First-principles data

crystal	space group	functional	remark	energy of mixing from ScHfPt6 and ScHfPd6 in the P4/mmm structure [meV/atom]
tetragonal Sc2Hf2Pd9Pt3	I4/mmm	MS0	doubtful: it includes the strain energy of another functional's geometry	-9.326